At the r2SCAN level, an O atom (bonded to 2 In and 2 Zn; 3.04 Å from the defect) at an O vacancy holding two H (charge 0; as two H on metals; the missing O was bonded to 2 Ga and 1 Zn; nearest metals Ga at 1.7 Å, Ga at 1.9 Å, Zn at 3.4 Å, In at 3.9 Å and Ga at 4.1 Å) in low-density non-crystalline InGaZnO$_{4}$ (mass density 5.24 g/cm³) (remark: such values missed their lab check; a learned potential made the glass) shows a quadrupole coupling C_Q of ¹⁷O of 3.75 MHz and a field-gradient asymmetry η of 0.84.